{"formula": "Fe₆TeSe₅", "sg": "R3, no. 146", "case": "pressurized to 2 GPa", "xc": "LDA", "magnetic moment per atom [μB/atom]": 0.0}